Computed values

Crystal	Symmetry	System	Method	Remark	Result
TiV$_{3}$O$_{8}$	C2/m	-	RPBE	-	net magnetic moment 0.25 μB/atom
ordered SrZr$_{0.25}$Ti$_{0.75}$O$_{3}$	Im$\bar{3}$m	-	LDA	doubtful	hole mass (harmonic mean over directions) 1.218 m_e
HfTa$_{2}$C$_{3}$	C2/m	substitutional N on the C site (N$_{\mathrm{C}}$) (site 1 of 2), 1-in-15 replacement	MACE-MPA-0 (machine-learned potential)	-	substitution energy -1.07 eV
HfGeO$_{4}$	Cmmm	neutral Ge monovacancy (V$_{\mathrm{Ge}}$), 24-atom host supercell	PBE	-	mean outward shift of the defect site's first shell of neighbours 0.286 Å; largest shift of a host atom 0.631 Å